Computed values

* CdZnNF (P3m1): GGA-PBEsol density of states within about 0.2 eV of the Fermi level 0.205 states/eV per atom, mean Fermi velocity 2.929 10⁵ m/s, shear modulus (Hill average) 18.91 GPa, Young's modulus (Hill average) 52.66 GPa, elastic constant C11 121.5 GPa, elastic constant C12 92.38 GPa